First-principles data

Q: What does r²SCAN give for Cu8TeS4 (space group Cm)?
A: The volume is 17.9 Å³/atom.

Q: What does r²SCAN give for β-brass (CuZn) (space group Pm-3m)?
A: The electrons per atom (filled shells, Cu 3d) is 9.8, the band centre from the Fermi level (filled shells, Cu 3d) is -3.42 eV, the electrons per atom (filled shells, Zn 3d) is 10 and the band centre from the Fermi level (filled shells, Zn 3d) is -7.74 eV.